MgPb2ZnTe4 (Cm) by PET-OMat-S (machine-learned potential) => heat of formation -0.49 eV/atom
Hf₃Ti intermetallic (P4/mmm) by rSCAN (remark: doubtful: it includes the strain energy of another functional's geometry) => heat of formation 0.10 eV/atom
Pd₃CoSeSTe₂ (P3m1), 1 + 1 superlattice by DFT-r2SCAN => heat of formation -0.21 eV/atom
Mo2W2S4Se3Te (Pm), 2 + 2 superlattice by DFT (LDA) (remark: doubtful: it includes the strain energy of another functional's geometry) => heat of formation -0.78 eV/atom
Ba₂AgAuBi₂ intermetallic (P6̄m2), 1 + 1 superlattice by PET-OMAD-S (machine-learned potential) => heat of formation -0.71 eV/atom
AgCu₃Ni₂Al₂ intermetallic (Pmm2) by DFT-PBEsol => heat of formation -0.21 eV/atom
CsSnBr₂Cl (P4/mmm) by MS2 (remark: doubtful: it includes the strain energy of another functional's geometry) => heat of formation -1.38 eV/atom
hexagonal trisodium bismuthide (P6₃/mmc) by PET-OMat-S (machine-learned potential) => heat of formation -0.37 eV/atom; vs experiment: formation enthalpy -191 kJ/mol